Calculated properties

Task: estimate the rev-vdW-DF2//r²SCAN+rVV10 result for the etch step *ZrF5 + HF(g) → *ZrF5-F + H (on 1 O) (HF splitting its H-F bond) on fluorinated monoclinic ZrO2(-111), with 18.0 F per nm² (1.33 nm² cell) (remark: not checked against measurements; a surface atom is also pulled from its site; the surface is metastable, as it has a lower form).
Answer: reaction energy (from the separated reactants to the product) 0.51 eV

Q: What does r²SCAN on r²SCAN+rVV10 geometries give for a C atom (in C6H16NSi; bonded to 3 H and C; one of 2 alike) of the adsorbed product of the step O-H* + SiMe3(NEt2) → O-SiMe2(NEt2)* + CH4 on amorphous SiO2 with 4.1 OH per nm² (coverage 0.69 per nm²) (remark: one small patch, and a learned potential made the glass; the surface is metastable, as it has a lower form; the product may have lower forms)?
A: The Bader charge of C (ground state) is 0.01 e, the Bader charge of C (with the core hole, counting its charge) is -1.10 e, the adsorbate's gain of Bader electrons with the core hole (which overstates the charge transfer) is 0.05 and the range of the initial-state C 1s shifts over the like atoms (highest less lowest) is 0.24 eV.

Q: What does r2SCAN give for a Ga atom (bonded to 4 O; 2.60 Å from the defect) at interstitial H (charge -1; as a hydroxyl; nearest metals Zn at 2.2 Å, Ga at 2.4 Å, Ga at 2.6 Å, In at 2.7 Å and Ga at 3.1 Å) in a-InGaZnO₄ (remark: such values missed their lab check; a learned potential made the glass; the structure isn't a minimum in HSE06; metals trap two of the electrons, and in HSE06 such forms are almost never as stable as charge +1; includes a lasting rearrangement of the glass)?
A: The quadrupole coupling C_Q of ⁷¹Ga is -10.8 MHz and the field-gradient asymmetry η is 0.48.

Task: estimate the ωB97M-V/SMD//B3LYP-D4 with no outer waters result for [Ga(C₂H₄N₄)(OH)(H₂O)₄]²⁺ dissolved in water (octahedral, singlet, ligand bound by 1 ring N, protonated at ring N; ligand, in any protonation state: 3-amino-1,2,4-triazole).
Answer: intrinsic atomic orbital charge on Ga 1.32 e, intrinsic atomic orbital charge on the 3-amino-1,2,4-triazole ligand 0.37 e, mean intrinsic atomic orbital charge per water ligand 0.21 e, intrinsic atomic orbital charge on the hydroxide ligand -0.53 e and intrinsic atomic orbital charge on the most positive H 0.446 e

Task: estimate the transition-state theory on ωB97M-V//r²SCAN+rVV10 result for the etch step HF(g) → F (on 1 Ti) + H (on 1 O) (HF splitting its H-F bond, starting over Ti and O) on bare TiO₂ anatase (101) (surface unit cell of 1.16 nm²) (remark: not checked against measurements).
Answer: log10 of the rate of crossing the barrier in s⁻¹ (from the gas at 1 Torr, per free site, 600 °C) 4.9, log10 of the rate constant of crossing the barrier in s⁻¹ (from the adsorbed state, 25 °C) 9.6, log10 of the rate constant of crossing the barrier in s⁻¹ (from the adsorbed state, 250 °C) 10.7 and log10 of the rate constant of crossing the barrier in s⁻¹ (from the adsorbed state, 600 °C) 11.4

Task: estimate the transition-state theory on optB88-vdW//r²SCAN+rVV10 result for the reaction SiH2(NEt2)2 → SiH(NEt2)2* + H* (SiH2(NEt2)2 = bis(diethylamino)silane) on pristine Cu(111) (1.48 nm² slab cell, gas phase at 10 Pa) (remark: r2SCAN+rVV10 missed its lab check on sticking probabilities; assumes that the H is carried off).
Answer: log10 of the net rate per site in s⁻¹, ignoring competing reactions (150 °C) 4.3, log10 of the net rate per site in s⁻¹, ignoring competing reactions (250 °C) 4.2, log10 of the net rate per site in s⁻¹, ignoring competing reactions (350 °C) 4.2 and log10 of the net rate per site in s⁻¹, ignoring competing reactions (450 °C) 4.1

Task: estimate the r²SCAN + transition-state theory with a kT/h prefactor result for a regular Hf-O bond near the interface of HfO2/nitrided SiO2 on Si(001) (1.1 Å into the amorphous SiO2 from interface 2, the first interface of SiO2 with HfO2, total charge 0, reaction: Hf-O + H2 → Hf-H + H-O) (remark: one path at one site in one model; the bonds that change differ from those named; an end point may not be fully relaxed; not checked against measurements).
Answer: log10 of the zero-point-corrected forward rate per second (at 125 °C) -20.8, log10 of the zero-point-corrected forward rate per second (at 400 °C) -6.8, log10 of the zero-point-corrected reverse rate per second (at 125 °C) 3.8 and log10 of the zero-point-corrected reverse rate per second (at 400 °C) 7.7

Task: estimate the optB88-vdW//rev-vdW-DF2 result for the reaction Mo((CH3)3CN)2(N(CH3)2)2* + H* → Mo((CH3)3CN)2(N(CH3)2)* + HN(CH3)2* on Mo(111) (remark: this method puts whole depositions too far uphill).
Answer: reaction energy (each species adsorbed separately) -1.26 eV

Task: estimate the r2SCAN result for an O atom (of a hydroxyl; neighbours Ga at 1.90 Å (which has 4 O), Zn at 2.06 Å (4 O), Zn at 2.24 Å (5 O); H at 1.008 Å; 1.01 Å from the defect) at interstitial H (charge -1; as a hydroxyl; nearest metals Zn at 2.3 Å, Ga at 2.5 Å, Ga at 2.5 Å, Zn at 2.6 Å and Zn at 2.8 Å) in amorphous indium gallium zinc oxide with an atomic ratio of In:Ga:Zn = 2:1:2 (remark: not checked against measurements; a learned potential made the glass; metals trap two of the electrons, and in HSE06 such forms are almost never as stable as charge +1; without the cell's charged background, about 0.2 eV higher per unit of positive charge; with the core hole its sign may differ).
Answer: initial-state O 1s binding-energy shift (relative to its element's mean in the defect-free film) 0.71 eV and initial-state O 1s binding-energy shift (relative to the same atom without the defect) 0.30 eV

Q: What does PBEsol give for a rutile cell of 8 TiO₂ formula units in which 1 Sc and 1 V occupy Ti sites (most stable configuration found, cell and ions fully relaxed, P1 symmetry, ideal rutile axes (a ≤ b)) (remark: not checked against measurements; the cell is polar, so this may be a frozen ferroelectric's response; undoped rutile TiO2 comes out much too soft; includes local shifts around the defects)?
A: The ionic polarization from formal charges is 15.4 μC/cm².

Task: estimate the r2SCAN result for the point defect Hfᵢ in silicon-I (spin magnetic moments of 3 and 2 μB in charge states +1 and 0, respectively) (remark: the spin is unsure; such values missed their lab check).
Answer: emission width at 0 K (electron capture at charge +1) 0.08 eV and emission width at 0 K (hole capture at charge 0) 0.09 eV

Task: estimate the HSE06 (relaxed in HSE06) result for F on O's site in amorphous In-Ga-Zn oxide (In:Ga:Zn = 4:2:3) (at an O site originally bonded to Ga at 1.83 Å, Zn at 2.03 Å, In at 2.18 Å) (remark: a learned potential made the glass; not checked against measurements; one site in one model).
Answer: reaction energy of filling the O vacancy (negative if favourable) (from ½F2, charge 0 when empty and +1 when filled, Fermi level at the conduction band minimum) -4.91 eV